{"formula": "WNi3", "sg": "I4/mmm", "case": "(100) surface, 7.1 Å film", "xc": "MACE-MPA-0 (machine-learned potential)", "surface energy γ [J/m²]": 2.9}
{"formula": "KRuTeO6 (11-20)", "sg": "P312", "case": "thickness t = 10.4 Å", "xc": "SevenNet-0 (machine-learned potential)", "remark": "not the ground state", "surface energy γ [J/m²]": 0.5}
{"formula": "Ti6ZnAs2 (10-10)", "sg": "P-62m", "case": "thickness t = 17.8 Å", "xc": "SCAN+rVV10", "remark": "doubtful: it includes the strain energy of another functional's geometry", "surface energy γ [J/m²]": 2.2}
{"formula": "CaPd2PAs (100)", "sg": "I4mm", "case": "thickness t = 8.4 Å", "xc": "hybrid DFT (HSE06)", "remark": "doubtful: it includes the strain energy of another functional's geometry", "surface energy γ [J/m²]": 0.9}
{"formula": "Y3PtZn2", "sg": "P-3m1", "case": "(10-10) surface, 8.5 Å film", "xc": "hybrid DFT (HSE06)", "remark": "doubtful: it includes the strain energy of another functional's geometry", "surface energy γ [J/m²]": 1.2}
{"formula": "Cu2O3 (copper sesquioxide)", "sg": "Fdd2", "case": "(010) facet, thickness t = 5.9 Å", "xc": "DFT-PBEsol", "surface energy γ [J/m²]": 1.2}
{"formula": "Pb2SeTe", "sg": "I41/amd", "case": "(110) surface, 8.9 Å film", "xc": "HISS", "remark": "doubtful: it includes the strain energy of another functional's geometry", "surface energy γ [J/m²]": 0.2}
{"formula": "Rb", "sg": "I4/mmm", "case": "(001) surface, 10.7 Å film", "xc": "hybrid DFT (HSE06)", "remark": "doubtful: it includes the strain energy of another functional's geometry", "surface energy γ [J/m²]": 0.1}
{"formula": "AgCu9", "sg": "C2/m", "case": "(100) surface, 8.1 Å film", "xc": "hybrid DFT (HSE06)", "remark": "doubtful: it includes the strain energy of another functional's geometry", "surface energy γ [J/m²]": 1.5}
{"formula": "YbPt2B", "sg": "P6222", "case": "(11-20) surface, 8.9 Å film", "xc": "HISS", "remark": "doubtful: it includes the strain energy of another functional's geometry", "surface energy γ [J/m²]": 1.6}
{"formula": "Ru2PtNi (11-20)", "sg": "R3m", "case": "thickness t = 6.7 Å", "xc": "DFT (r2SCAN)", "surface energy γ [J/m²]": 2.6}
{"formula": "RuIn3 (100)", "sg": "Pnma", "case": "thickness t = 10.9 Å", "xc": "DFT-PBEsol", "surface energy γ [J/m²]": 1.4}
{"formula": "Sc3InN4 (001)", "sg": "Pmmn", "case": "thickness t = 12.7 Å", "xc": "hybrid DFT (HSE06)", "remark": "doubtful: it includes the strain energy of another functional's geometry", "surface energy γ [J/m²]": 2.0}
{"formula": "ZrPtIn (110)", "sg": "F-43m", "case": "thickness t = 9.0 Å", "xc": "SG4", "remark": "doubtful: it includes the strain energy of another functional's geometry", "surface energy γ [J/m²]": 1.6}
{"formula": "YNiZn3 (100)", "sg": "P2_1/m", "case": "thickness t = 12.1 Å", "xc": "SevenNet-l3i5 (machine-learned potential)", "surface energy γ [J/m²]": 0.6}
{"formula": "Au5Ag2 (110)", "sg": "C2/c", "case": "thickness t = 9.3 Å", "xc": "SG4", "remark": "doubtful: it includes the strain energy of another functional's geometry", "surface energy γ [J/m²]": 1.2}
{"formula": "RbK2H2F (110)", "sg": "I4/mmm", "case": "thickness t = 8.4 Å", "xc": "hybrid DFT (HSE06)", "surface energy γ [J/m²]": 0.1}
{"formula": "Nb3Ir4Zn (110)", "sg": "P4/mmm", "case": "thickness t = 10.1 Å", "xc": "DFT (r2SCAN)", "surface energy γ [J/m²]": 2.7}
{"formula": "Tl2PdHgCl6 (010)", "sg": "C2/m", "case": "thickness t = 10.2 Å", "xc": "DFT (LDA)", "remark": "doubtful: it includes the strain energy of another functional's geometry", "surface energy γ [J/m²]": 0.2}
{"formula": "Cd6SSe4Te (100)", "sg": "C2", "case": "thickness t = 19.4 Å", "xc": "DFT-PBEsol", "surface energy γ [J/m²]": 0.3}
{"formula": "ZrV3C4 (11-20)", "sg": "R-3m", "case": "thickness t = 6.0 Å", "xc": "DFT-PBEsol", "surface energy γ [J/m²]": 3.1}
{"formula": "Ta4CN3", "sg": "P-6m2", "case": "(11-20) surface, 4.4 Å film", "xc": "DFT (r2SCAN)", "surface energy γ [J/m²]": 3.4}
{"formula": "Hf4CN (010)", "sg": "Cmmm", "case": "thickness t = 15.1 Å", "xc": "DFT (r2SCAN)", "surface energy γ [J/m²]": 2.3}
{"formula": "SrMg2InSn", "sg": "I4mm", "case": "(100) surface, 9.3 Å film", "xc": "BEEF-vdW", "remark": "doubtful: it includes the strain energy of another functional's geometry", "surface energy γ [J/m²]": 0.8}